First-principles data

Calculations on ZrGaSb in Fdd2, no. 43 with DFT-r2SCAN yield an interband ε2 at 3 eV of 19 and an interband ε2 at 5 eV of 13.
Calculations on GeWF6 in R-3, no. 148 with DFT-HSE06 yield a theoretical VBM–CBM gap of 2.00 eV.
With DFT-r2SCAN, we obtain for MnPt14Ga in Amm2 a density of electronic states at εF of 0.93 per eV per atom.
With DFT-r2SCAN, we obtain for magnesium hydrogen selenite in P2_1/c, no. 14 an unsigned quadrupole coupling constant (QCC) of H of 0.174 MHz, a highest nuclear quadrupole resonance frequency of hydrogen of 0.137 MHz, an EFG tensor eigenvalue Vzz for Se of -38.8 ×10²¹ V/m² and a η of the EFG at Se of 0.49.
Calculations on SrFeOS in P2_1/m, no. 11 with r²SCAN shifted to the HSE06 gap yield a n(0) of 2.14, an electronic part of the relative permittivity (εel) of 4.60, a refractive index at 589 nm of 2.23, a birefringence in the long-wavelength limit of 0.055, a birefringence Δn at 589 nm of 0.067 and an Abbe value of 13.
Calculations on C9H5NO3 in Pbcn with r²SCAN + spin-orbit coupling yield a r2SCAN band gap with spin-orbit coupling of 1.46 eV.
With DFT-r2SCAN, we obtain for In3Ga5 in P4/mmm a CIE 1976 lightness of 97, a colour parameter a* of 0.00, a CIELAB b* (+ yellow, − blue) of 1 and a CIELAB chroma C* of 1.
With DFT-r2SCAN, we obtain for ZrCoRhZn in F-43m an average Bader volume of Zr of 12.6 Å^3, an average Bader volume of Co of 14.3 Å^3, an average Bader volume of Rh of 19.2 Å^3 and an average Bader volume of Zn of 12.7 Å^3.
With r²SCAN+U, we obtain for MoP2O7 in P21/c a me* (8° from [100]) of 44 m₀.
Calculations on Sc2Pd5Al in Pbam, no. 55 with DFT-r2SCAN yield an interband ε2 at 0.5 eV of 51, an interband ε2 at 0.75 eV of 24, an interband ε2 at 1 eV of 27, an interband ε2 at 1.25 eV of 32, an interband ε2 at 1.5 eV of 25 and an interband ε2 at 2 eV of 25.
Calculations on MgV3O8 in C2/c, no. 15 with r²SCAN+U yield a valence-band separation Ev1 − Ev2 within the VBM spin channel of 0.03 eV.
Calculations on LuAlB4 in Cmmm with DFT-r2SCAN yield a bulk elastic modulus of 188 GPa.